Calculated properties

Within DFT-PBE, HfTiO4 in #115 (lattice fixed to that of HfSnO4) (remark: doubtful) is found to have a calculated minimum direct band gap of 2.306 eV.

Within DFT-PBE, BiInN2 in #166 (remark: without LO-TO splitting) is found to have a highest optical phonon frequency at Γ of 437 cm^-1.